DFT results

With GGA-PBEsol, we obtain for MgGeAs in Imm2 a mass per unit volume of 4.00 g/cm3 and an electronic DOS g(E_F) of 0.02 per eV per atom.
With r2SCAN+rVV10, we obtain for CsRbF2 in Fm-3m a mass per unit volume of 5.05 g/cm3, an E_compound − E_competing phases of 54 meV per atom and a crystal binding energy relative to isolated atoms of 3.71 eV/atom.
Calculations on LiGaTeS in Pna21 with r²SCAN yield a mass per unit volume of 3.99 g/cm3, an E_compound − E_competing phases of 32 meV per atom and a crystal binding energy relative to isolated atoms of 3.35 eV/atom.
Calculations on Hg2SO4 in P2/c with r2SCAN+rVV10 yield a mass per unit volume of 7.20 g/cm3, an E_compound − E_competing phases of -59 meV per atom and a crystal binding energy relative to isolated atoms of 3.36 eV/atom.